{"compound": "lutetium vanadium sulfide (LuVS4)", "space_group": "I4_1/amd, no. 141", "system": "Hf-for-vanadium substitution, sublattice concentration 1/6", "method": "PBEsol", "substitution energy [eV]": -0.24}
{"compound": "Fe3CoPdNi", "space_group": "Amm2", "system": "(010) surface, 7.3 Å film", "method": "PET-OMat-S (machine-learned potential)", "surface energy [J/m²]": 2.15}
{"compound": "gallium aluminum arsenide (GaAlAs2)", "space_group": "P3m1, no. 156", "system": "(11-20) surface plane, t_film = 10.1 Å", "method": "HSE06@PBE", "ionization potential [eV]": 5.63}
{"compound": "BiSbSe2Te", "system": "I-for-Te substitution in a sheet, 25% I doping", "method": "PBE+D3", "work function [eV]": 4.57}